Calculated properties

Sc-doped antipolar orthorhombic Pbca HfO2 with 6.25% Sc on the cation sites and 1.56% charge-compensating O vacancies on the O sites, -1% biaxial strain relative to the polar phase's (111) plane, lowest-energy orientation for this phase, one Hf30Sc2O63 SQS cell
functional: DFT-PBEsol
remark: not checked against measurements
relative energy (polar Pca2_1 film = 0): -17.0 meV per formula unit

tetragonal (P42/nmc) HfO2:Gd with Gd at a cation-site fraction of 6.25% and compensating V_O at an O-site fraction of 1.56%, +3% biaxial strain relative to the polar phase's (001) plane, lowest-energy orientation for this phase, one Hf30Gd2O63 SQS cell
functional: DFT (LDA)
remark: the same calculation in r2SCAN+rVV10 missed its lab check; the tetragonal cell is distorted, and is tetragonal only on average
relative energy (polar Pca2_1 film = 0): 1.3 meV per formula unit

Sc-substituted m-phase Hf0.5Zr0.5O2 (P21/c) with a Sc cation fraction of 12.5% and a compensating O-vacancy fraction of 3.12%, 0% biaxial strain relative to the polar phase's (001) plane, lowest-energy orientation for this phase, one Hf14Zr14Sc4O62 SQS cell
functional: r2SCAN+rVV10
remark: not checked against measurements
relative energy (polar Pca2_1 film = 0): -25.6 meV per formula unit